Computed values

## gaseous Si(OMe)3(dmae), name: (2-dimethylaminoethoxy)trimethoxysilane
binary-encounter-Bethe (BEB) theory on Hartree-Fock orbitals with an ωB97M-V threshold results
remark: not checked against measurements
k_ion (Maxwellian electrons, kBT = 2 eV): 5.2e-16 m³/s
k_ion (Maxwellian electrons, kBT = 3 eV): 4.1e-15 m³/s
k_ion (Maxwellian electrons, kBT = 5 eV): 2.9e-14 m³/s
k_ion (Maxwellian electrons, kBT = 10 eV): 1.7e-13 m³/s

## the gas-phase ion-pair formation e⁻ + Sn(NMe2)4 → Sn(NMe2)3⁻ + NMe2⁺ (rearranged) + e⁻
r2SCAN-D4//ωB97X-D3(BJ) results
remark: not checked against measurements
thermodynamic threshold energy at 0 K: 5.80 eV

## ZrN (zirconium nitride) [#225], under uniaxial compression along [111], all other stress components relaxed
RPBE results
σ_true (compression positive) at compressive strain ε = 0.8%: 2.38 GPa
σ_true (compression positive) at compressive strain ε = 2%: 6.02 GPa
σ_true (compression positive) at compressive strain ε = 4%: 12.3 GPa
σ_true (compression positive) at compressive strain ε = 6%: 19.1 GPa
σ_true (compression positive) at compressive strain ε = 8%: 26.1 GPa
σ_true (compression positive) at compressive strain ε = 10%: 32.5 GPa

## the reaction Si3H8* + F* → SiH3SiH2SiH2* + HF* on Si-terminated HfSi(210) (axes b < c < a)
RPBE//rev-vdW-DF2 results
remark: an adsorbate has partly split; the barrier may be too low, as DFT didn't follow the whole path
Ea relative to separately adsorbed reactants: 1.79 eV

## an N vacancy near the interface of Si2N2O on Si(001), 2.4 Å into the amorphous Si2N2O from interface 1, at a site bonded to 3 Si, Fermi level at the VBM of Si, against N2 molecules
HISS results
remark: one site in one model; the defect moves or rebonds away from this site; not checked against measurements
formation energy (q = +1): 2.61 eV

## amorphous In-Ga-Zn oxide (In:Ga:Zn = 1:3:6), Zn atom (bonded to 4 O; to 5 O without the defect; 3.85 Å from the defect) at an O vacancy (charge 0; the missing O was bonded to 1 Ga and 3 Zn; nearest metals Zn at 1.4 Å, Ga at 1.6 Å, Zn at 2.4 Å, Zn at 2.6 Å and Zn at 3.3 Å)
DFT (r2SCAN) results
remark: such values missed their lab check; a learned potential made the glass; includes a lasting rearrangement of the glass
electric quadrupole interaction constant C_Q(⁶⁷Zn): 11.5 MHz
η (EFG): 0.23

## SiCl4* → SiCl3* + Cl* step on Si-terminated NiSi2(111) at a CH2CHCH2 precoverage of 5.2 nm⁻², supercell area of 1.15 nm²
r2SCAN+rVV10//rev-vdW-DF2 results
remark: the same calculation in rev-vdW-DF2 missed its lab check on clean surfaces' barriers; the surface itself rearranges; the layer has a lower arrangement that the search missed; the search may have missed a lower arrangement of the layer; the barrier may be too low, as DFT didn't follow the whole path
intrinsic activation energy of the surface step, from the adsorbed reactant: 2.53 eV

## zinc-blende gallium arsenide [#216], N-on-As substitution complexed with a Si-on-As substitution (NAs–SiAs), charge state -1, Cs symmetry
PBEsol at r2SCAN's lattice results
mean N–Ga distance over 4 neighbors of the defect N atom in a 64-site cell with one k-point: 2.074 angstrom
mean Si–Ga distance over 4 neighbors of the defect Si atom in a 64-site cell with one k-point: 2.394 angstrom

## monoclinic ZrO2 [P21/c], Se on O's site, on the O site with 4 Zr neighbours at a mean 2.21 Å, net spin 0 μB at charge +4 and 1 μB at charge +3, in a metastable form at charge +3
HISS results
remark: it has rearranged away from the named sites; one charge is never the lowest (negative U); the host also self-traps holes; such values missed their lab check
emission FWHM at 0 K for hole capture in charge state +3: 0.63 eV

## bare rutile TiO2(110), ordered monolayer of the thiol C12H23F3S (R-SH → RS* + H*, R = 12,12,12-trifluorododecyl, H* on a surface anion), 2.61 molecules per nm², 1 per cell
BEEF-vdW on rev-vdW-DF2 geometries results
remark: not checked against measurements; sensitive to the slab's thickness
monolayer formation energy per molecule from the uncoated substrate and the vapor (negative values favorable): -1.26 eV

## amorphous Ga-Zn oxide (Ga:Zn = 1:2), Zn atom (with a share of the trapped electrons; neighbours O at 1.95, 1.97 and 2.07 Å; nearest metal Zn at 2.48 Å; 1.73 Å from the defect) at an O vacancy (charge 0; the missing O was bonded to 4 Zn; nearest metals Zn at 1.4 Å, Zn at 1.4 Å, Zn at 1.7 Å, Zn at 3.1 Å and Zn at 3.4 Å)
LAK ΔSCF on r2SCAN geometries results
remark: not checked against measurements; a learned potential made the glass
Zn 2p core-level binding energy shift relative to the Zn average in the defect-free film: -0.09 eV

## OH-terminated α-cristobalite SiO2(101) (4.9 single silanols/nm²), etch step (*CH2)2(*O)SiF + HF(g) + NH3(g) → (*CH2)(*O)SiF2 + *CH3 + NH3(g) (HF breaking the Si-C back bond, with NH3 as the proton's relay; CH2 in place of two of the site's O neighbours), 1.63 nm² supercell
RPBE//r2SCAN+rVV10 results
remark: r2SCAN+rVV10 missed its lab check on barriers; a higher saddle may lie on the way; the saddle covers only a later part of the step; the saddle covers only part of the step
barrier for the reverse step, starting from the adsorbed products: 1.73 eV

## HfSiO4 (hafnium silicate) [#141], Ni-on-Hf substitution (NiHf), charge 0, spin 1, about C1 symmetry, nucleus: Ni with 6 O at 2.02 to 2.21 Å, part of the defect and with the most spin
hybrid DFT (HSE06) results
remark: transition-metal guests' couplings missed their lab check; the orbital term is left out, and may be large
⁶¹Ni anisotropic hyperfine coupling (A∥ − A_iso)/2: 3.07 MHz

## near-interfacial V_O defect with one H atom added, a-Al2O3 on a-SiO2, 2.6 Å into the a-Al2O3 from interface 1
DFT (r2SCAN) results
remark: one site in one model; a metastable level in HSE06; the glass itself may hold the carrier; includes a wider rearrangement of the stack; the same calculation in HSE06 missed its lab check
E(+1/0) − EV, with EV of amorphous Al2O3: 4.12 eV

## bixbyite indium oxide, Os-on-In substitution (OsIn), charge +1, spin 1, on the In site with 6 O at a mean 2.18 Å, about Ci symmetry, nucleus: Os with 6 O at 1.99 to 2.05 Å, part of the defect and with the most spin
r2SCAN on HSE06 geometries results
Voronoi atomic spin population ρ: 1.488 electrons

## h-boron nitride, C-on-B substitution complexed with a N vacancy (CB–VN), at the measured lattice, charge -2, atom: C with 2 B at 1.48 to 1.55 Å and 1 N at 1.85 Å, part of the defect
DFT (r2SCAN) results
ground-state q_Bader(C): -1.50 e

## diamond-cubic germanium [#227], Al on a lattice site complexed with N on a lattice site (AlGe–NGe), at the measured lattice, charge -1, spin 1/2, about Cs symmetry, nucleus: Al with 1 N at 1.90 Å and 3 Ge at 2.49 to 2.54 Å, part of the defect, 3.61 Å from the atom with the most spin
PBEsol on HSE06 geometries results
remark: this charge is never the stable one; the isotropic part lacks core polarization
²⁷Al Fermi contact coupling A_iso: 0.12 MHz
²⁷Al anisotropic hyperfine constant b (A∥ = a + 2b): 0.77 MHz

## a single W adatom on Ru(0001) with Sb in a quarter of its top layer
DFT-PBEsol results
remark: the same calculation in r2SCAN+rVV10 missed its lab check on metal adatoms; the adatom is metastable, as it's lower once it enters or rearranges the surface; the added element's arrangement is assumed
adatom adsorption energy E_ads (gas-phase atom as zero, negative if bound): -6.754 eV

## RhSi (rhodium silicide) [#62], vacancy-mediated Pt diffusion, Rh-substitutional, in a pair with V_Rh, axes chosen so that c > a > b
RPBE on r2SCAN geometries results
remark: not checked against measurements; activation energies built on it missed their lab check
Em along [010]: 2.71 eV
upper estimate of the hopping barrier for two-dimensional migration within the (001) plane: 2.78 eV
upper bound on the migration barrier for three-dimensional diffusion: 3.18 eV
highest saddle-point energy for solute jumps, relative to the most stable solute–vacancy pair: 2.71 eV

## F-43m AlP with [Se_P] = 1.5×10²¹ cm⁻³ (6.25% of P sites), regularly spaced neutral dopants, constrained to the pristine r2SCAN cell, no SO coupling
LAK on r2SCAN geometries results
remark: not checked against measurements
theoretical Eg (undoped host): 2.399 eV

## interstitial H in amorphous In-Ti oxide (In:Ti = 5:1), Fermi level at the conduction band minimum, against ½H2
DFT (r2SCAN) results
remark: a learned potential made the glass; not checked against measurements; single trapped electrons weren't searched, and may be lower in hybrids; some of its traps are shallow in r2SCAN, and may ionise in a larger cell
root-mean-square deviation of the formation energy from its site average, charge -1: 0.44 eV

## gas-phase proton-transfer reaction Sc(OH)2Cl + H2O → Sc(OH)3 + HCl
collision-limit rate theory on CCSD(T)//ωB97X-D3(BJ) results
remark: the same calculation in ωB97M-V missed its lab check on rates; no saddle was found, and the real rate may be far lower; a structure keeps a stray imaginary mode
upper limit to log₁₀ k at 100 °C (high-pressure limit, k in cm³ molecule⁻¹ s⁻¹): -16.1
upper limit to log₁₀ k at 200 °C (high-pressure limit, k in cm³ molecule⁻¹ s⁻¹): -14.7
upper limit to log₁₀ k at 300 °C (high-pressure limit, k in cm³ molecule⁻¹ s⁻¹): -13.7
upper limit to log₁₀ k at 400 °C (high-pressure limit, k in cm³ molecule⁻¹ s⁻¹): -13.0

## HCOOH(ads) → CHOH(ads) + O(ads) on acetylacetonate-covered Rh(111) (1.3 ligands/nm²), 1.57 nm² cell, acac: acetylacetonate
rev-vdW-DF2 results
remark: not checked against measurements
reaction energy E_rxn, non-interacting separate adsorbates: 0.00 eV

## RuAl (ruthenium aluminide) [#221], kink in the [1-11]-oriented step on the (110) surface, unreconstructed vicinal (10 7 -2) surface, kink spacing 12.0 Å, terrace width 8.9 Å, kink short by 0.5 Al atoms relative to bulk and terraces, Ru atom with 11 neighbours within 3.09 Å
DFT-PBEsol results
outward displacement from the bulk position normal to the vicinal surface: 0.09 angstrom
mean bond strain with respect to the bulk crystal: 0.1 %
mean energy of the filled d states (EF set to zero): -2.05 eV